DFT results

Within RPBE, Sn diffusion along the Σ7 (21-30)[0001] symmetric tilt grain boundary in hcp Ru (remark: the same calculation in r2SCAN missed its lab check) is found to have a Sn_Ru–V_Ru pair migration barrier along [0001] of 2.31 eV, a Sn_Ru–V_Ru pair migration barrier along [45̄10] of 3.22 eV, a Sn interstitial(cy) migration barrier along [0001] of 1.83 eV and a Sn interstitial(cy) migration barrier along [45̄10] of 3.08 eV.